Simulation summary

Calculations on sodium amide in No. 15 with the Bethe-Salpeter equation (on r²SCAN's bands) yield an E_b^BSE (lowest singlet exciton) of 0.734 eV, an energy of the first bright exciton relative to the lowest singlet exciton of 0.000 meV, a total oscillator strength per unit volume of the lowest-energy bright exciton of 2.01 per nm³, an oscillator strength of the first bright exciton along its strongest polarization direction of 6.0 per nm³ and an energy of the lowest singlet exciton relative to the lowest triplet of 186.1 meV.

Calculations on NaLi₂BrCl₂ in No. 36 with r²SCAN, of the electrons alone, at long wavelengths yield a refractive index (RI) of 1.546 and a birefringence of 0.016.

With r2SCAN meta-GGA, we obtain for MgBeSi2C3 in P63/mmc a density of 3.08 g/cc, a decomposition energy (negative if stable) of 95 meV per atom and a cohesive energy per atom of 5.52 eV/atom.

Calculations on SnSiP in No. 164 (wavelength: 633, thickness: 10) with r²SCAN, for the best-conducting or the mean polarisation yield a lowest plasmon excitation energy (polarization-averaged or polarized along the best-conducting direction) of 16.15 eV.

Calculations on Sc(CN₂)F in No. 15 with HSE06 hybrid DFT yield a formation energy per atom of -1.68 eV/atom.

Calculations on ReAgAl in P4/nmm with GGA-PBE yield a smallest principal value of the plasma frequency tensor of 2.27 eV, a plasma frequency maximized over polarization directions of 4.65 eV, a √⟨v_F²⟩ of 4.07 10⁵ m/s, a ρλ product of 14.3 10⁻¹⁶ Ω m², a resistivity times electron mean free path along the axis where the product is smallest of 11.2 10⁻¹⁶ Ω m² and a highest ρλ among the transport axes of 31.3 10⁻¹⁶ Ω m².

With r2SCAN meta-GGA, we obtain for calcium hydride iodide in No. 129 an electron effective mass for density of states calculations of 0.84 mₑ, a smallest principal value of the conduction-band effective mass tensor of 0.44 mₑ, an electron effective mass in the heaviest direction of 0.59 mₑ, a CB to CB+1 separation ΔE at the CBM k-point of 0.00 eV, a hole DOS mass of 1.09 mₑ and a smallest principal effective mass of holes of 0.32 mₑ.

With DFT-LDA, we obtain for EuPt₃B in No. 99 an attenuation length at a wavelength of 30.4 nm from time-dependent DFT of 11.2 nm, an attenuation length at a wavelength of 58.4 nm from time-dependent DFT of 6.1 nm, a TDDFT reflectance at 30.4 nm of 2.4 % and a TDDFT reflectance at 58.4 nm of 13.1 %.

With r²SCAN+rVV10, from the optical spectrum, we obtain for HgTaS₂ in No. 26 (wavelength: 1200, thickness: 10) a plasma frequency of the Drude term of 3.35 eV.

With r2SCAN meta-GGA, we obtain for zinc phosphorus triselenide in No. 162 a m_h* along the heaviest direction of 1.55 mₑ, an energy separation to the next band at the valence band maximum of 0.78 eV, a minimum CB to CB+1 separation ΔE_min around the CBM of 0.92 eV, a minimum splitting between the top two valence bands near the VBM of 0.48 eV and a r2SCAN hole effective mass averaged in the layer plane of 0.42 mₑ.

Calculations on lead cyanamide in No. 62 with r²SCAN+rVV10 yield an electron band mass of 0.51 mₑ.

Calculations on ScTc₃C in No. 221 with r²SCAN, for the best-conducting or the mean polarisation yield a lowest plasmon excitation energy (polarization-averaged or polarized along the best-conducting direction) of 11.98 eV.